Simulation summary

## NaLaSn2O6 (space group Imm2, #44), at 12 GPa
PBE results
enthalpy with the P4/mmm phase taken as zero: -58.37 meV atom⁻¹